Computed values

At the RPBE on r2SCAN geometries level, the recoil ejection of Cl from the surface of (100) face of silicon, 2×1 reconstructed and covered with one hydrogen per dimer atom, after 3.4 hydrogen atoms per square nanometer are swapped for chlorine (topmost Cl, bonded to 1 surface Si atom, initial velocity along the outward normal, 1.18 nm² supercell, T = 0 K) (remark: the same calculation in r2SCAN missed its lab check on differences between elements' cohesive energies) shows a frozen-atom removal energy (to take neutral Cl far away with every atom frozen) of 3.87 eV.